Simulation summary

We ran GGA-PBEsol on Ag_Ni–V_Ni in nickel (in the energetically most favorable arrangement on its migration route) and found that its solute local moment is 0.0 μ_B and its ΔM_tot (defective minus pristine cell) is -1.4 μ_B. When vanadium (V, which isn't a vacancy) on Ta's site next to a vacancy of Ta in Ta (Im-3m) (in the lowest form on its migration path) is calculated with RPBE, the solute local moment is 0.0 μ_B and the ΔM_tot (defective minus pristine cell) is 0.0 μ_B.